DFT results

The point defect v_Se^0 (site 6 of 6) in a sheet of Bi1 Sb2 Sc1 Se6 (simulation box of 20 atoms) was studied in HSEsol (remark: doubtful), where its EA equals 4.33 eV.
S1 Se4 Sn5 (100) (C2/m) (thickness t = 18.1 Å) was studied in PET-OMat-S (machine-learned potential) (remark: doubtful: the cells may differ in a second way, such as a distortion that only some of them made, so their differences needn't come from the stated change), where its surface formation energy equals 0.21 J m-2.
Within r2SCAN meta-GGA, Ge2 Ir2 La1 Mg1 (10-10) (P-3m1) (thickness t = 15.0 Å) is found to have a surface formation energy of 1.47 J m-2.
O3 Sc1 V1 (0001) (R-3) (thickness t = 9.3 Å) was studied in HSE06 hybrid DFT (remark: doubtful), where its computed E_gap equals 2.13 eV.
Within r2SCAN meta-GGA, Se substituting for Mg in karrooite (MgTi2O5) (Cmcm) (1 in 6) is found to have a unit cell dimension a of 3.737 Å, a length of lattice vector b of 9.810 Å, a unit cell dimension c of 10.06 Å, a mean dopant-site bond length (CN = 6) of 2.484 Å and a relative change in volume per atom of 1.580 %.
Br5 Cl1 La4 (010) (C2/m) (thickness t = 8.0 Å) was studied in GGA-PBEsol, where its work function equals 2.65 eV.
Within HSEsol, a (110)-oriented slab of Al1 Mo1 Ti2 (around 14 angstroms thick, outermost titanium swapped out for tantalum) is found to have a work function of 5.12 eV.
The (010) surface of AgInSe2 (Pna21) (12.8 Å film) was studied in HSEsol, where its computed E_gap equals 1.62 eV. As measured, bulk AgInSe2 (chalcopyrite, I-42d) has a band gap of 1.24 eV (300 K).